Calculated properties

Task: estimate the rev-vdW-DF2 result for rhombohedral Sb2Se2Te (#160).
Answer: theoretical E_g (direct) 0.307 eV

Task: estimate the DFT (PBEsol) result for a (001)-oriented surface of orthorhombic W2MoSi6 (#69) (13.6 Å film).
Answer: surface energy 2.57 J/m2

Q: What does DFT (r2SCAN) give for trigonal HfSiC2 (#156) (remark: doubtful: it includes the strain energy of another functional's geometry)?
A: The heat of formation is -0.25 eV atom⁻¹.

Task: estimate the DFT (PBEsol) result for orthorhombic HfIn2N3 (#71) (remark: doubtful).
Answer: heat of formation -0.38 eV atom⁻¹